Simulation summary

Calculations on CsNaZnS2 (C2/c) with r2SCAN+D3(BJ) yield a computed VBM–CBM gap of 3.1 eV. With PBEsol, we obtain for NaLiTiF6 (P312, trigonal) an εs of 13. Calculations on CoCuAl (I4mm, tetragonal) (-3.6% axial strain in the [110] direction) with LDA yield an electronic DOS in a window of about ±0.2 eV centered on the Fermi energy of 0.567 states/eV per atom and a mean carrier speed at the Fermi energy of 3.482 10⁵ m/s. Calculations on NbWSSe3 (P3m1) (at 8 GPa) with r2SCAN+D3(BJ) yield an atomic volume of 18 Å³/atom. Calculations on Sb4S5 (P21, monoclinic) with rVV10 yield a computed VBM–CBM gap of 1.2 eV. Calculations on Zr2CoNi (P21/m) (at 4 GPa) with r²SCAN yield a length of lattice vector a of 5.180 angstrom, a lattice parameter b of 4.009 angstrom, a cell length c of 6.416 angstrom, a density ρ of 7.863 g/cm³, a mean distance to the closest neighbouring atom of 2.607 angstrom and a shortest Zr–neighbor distance in the first coordination shell of 2.595 angstrom. Calculations on MgTi5 (P-6m2, hexagonal) (at a pressure of 15 GPa) with r²SCAN (remark: without LO-TO splitting) yield an ω_max(Γ) of 341 cm⁻¹. With r2SCAN+D3(BJ)-ATM, we obtain for LaPt3B (P4mm, tetragonal) an electronic DOS in a window of about ±0.2 eV centered on the Fermi energy of 0.124 states/eV per atom. Calculations on Nb4CN (P-3m1) with SevenNet-l3i5 (machine-learned potential) (remark: without LO-TO splitting) yield an ω_max(Γ) of 601 cm⁻¹. Calculations on CrIr3 (Pm-3m, cubic) with PET-OMat-S (machine-learned potential) yield an atomic volume of 14 Å³/atom. With HSE06, we obtain for Ga2Al3As4Sb (R3m, rhombohedral) a computed lowest direct bandgap of 1.023 eV. Calculations on K2Te5 (C2/m, monoclinic) with r²SCAN yield a mh* (harmonic average over directions) of 0.342 m_0, a GH of 7.49 GPa, an E_VRH of 19.57 GPa, an isotropic Poisson ratio (VRH) of 0.306 and a longitudinal sound velocity vl (polycrystalline) of 2.446 km s⁻¹.